| Compound | Case | Functional | Remark | ΔE$_{ads}$ relative to the clean surface (positive = weaker adsorption) [eV] |
|---|---|---|---|---|
| CH2 adsorbed on Ru(0001) precovered with 0.6 cymene per nm² | 1.59 nm² cell, cymene: p-cymene | rev-vdW-DF2 | this method missed its lab check on clean surfaces; the clean surface's cell may differ in width | 0.07 |